Compound & Space group & System & Functional & Remark & Result \\
\hline
monoclinic hafnium oxide & - & N interstitial complexed with the H interstitial, in its lowest form at each charge & DFT-r2SCAN & not checked against measurements & lowest principal elastic dipole moment at charge 0 (positive sign: defect expands the lattice) 0.3 eV; median of the three elastic dipole tensor eigenvalues for the defect with charge 0 (positive when the crystal tends to expand) 4.8 eV; highest principal component of the elastic dipole tensor, P_max (charge state 0, positive for expansion of the host) 10.9 eV \\
4H-SiC & P63mc & Pt on Si's site, in its lowest form at each charge & DD-r2SCAN & not checked against measurements & lowest principal value of the elastic dipole tensor for q = +1, EF = E_VBM (positive = expansive) 7.6 eV; intermediate principal value of the elastic dipole tensor (positive = expansive) for charge state +1, Fermi level at the VBM 7.6 eV; most positive principal value of the elastic dipole tensor for charge state +1, Fermi level pinned at the VBM (positive for an expansive defect) 11.9 eV \\